First-principles data

Sn₃Ge₂Se₁₀ [C2/m], atomically thin sheet, thickness 1 layer by r²SCAN+D3(BJ) -> theoretical band gap 0.55 eV
(100) NbPd₈ surface [I4/mmm], 16.5 Å thick film by HSE06 -> theoretical band gap 0.00 eV
(101̄0) Hf₃PtAl₃Ge₂ surface [P6̄2m], 5.9 Å thick film by r²SCAN+SOC -> theoretical band gap 0.00 eV
Ta5W4 [I4/mmm], (110) surface, 6.8 Å film by r2SCAN -> theoretical band gap 0.00 eV
(100) CsRbSb₂S₄ surface [C2], 11.8 Å thick film by PBEsol -> theoretical band gap 1.77 eV
(110) L21 ScNi₂Ga surface, 4.2 Å thick film by HSE06 -> theoretical band gap 0.00 eV
(101̄0) RhPdAs surface [P6̄2m], 16.7 Å thick film by mBEEF -> theoretical band gap 0.00 eV
Sr2PtZn [P21/m], (100) surface, 5.8 Å film by HISS -> theoretical band gap 0.00 eV
(112̄0) HgZn₂S₃ surface [P3m1], 7.8 Å thick film by HISS -> theoretical band gap 3.06 eV
NaMg₂AlS₄ [I4̄2m] by DD-RSH-CAM -> theoretical band gap 5.33 eV
Nb2Co3Cu [Ama2] by HSE06 -> theoretical band gap 0.00 eV
PtNi₂Cu₅ [I4/mmm] by HSE06 -> theoretical band gap 0.00 eV
Hf₃Zr₃GaBi₂ [P6̄2m] by PBEsol -> theoretical band gap 0.00 eV
(110) Ti₂MoCu surface [P4/mmm], 6.7 Å thick film by HSE06 -> theoretical band gap 0.00 eV
CoRhAs₂ [P2₁/m] by r2SCAN -> theoretical band gap 0.00 eV
Ca₄ZrPd₅, slab cut parallel to the (110) plane, approx. thickness: 10 Å, orientation: {110} (parent cubic basis), substitution: Cd for outermost Ca by HSE06 -> theoretical band gap 0.00 eV
(100) Rh₂AgGa₂ surface [P4/mbm], 14.2 Å thick film by PBEsol -> theoretical band gap 0.00 eV
(101̄0) ScNb₂B₆ surface [P6/mmm], 18.6 Å thick film by HSE06 -> theoretical band gap 0.00 eV
H₂Al₂TeSeO₁₀ [C2] by WC -> theoretical band gap 2.20 eV
(101̄0) Y₃Co₂ surface [P3̄m1], 11.9 Å thick film by HSE06 -> theoretical band gap 0.00 eV
LiAuC₂ [P6̄m2] by r2SCAN -> theoretical band gap 1.53 eV
IrIn₂ [I4/mcm] by mBEEF -> theoretical band gap 0.00 eV
LiMgBN₂ [I4̄m2] by LDA -> theoretical band gap 2.50 eV
(112̄0) Mo₃Ru₅ surface [P6̄m2], 4.1 Å thick film by HISS -> theoretical band gap 0.00 eV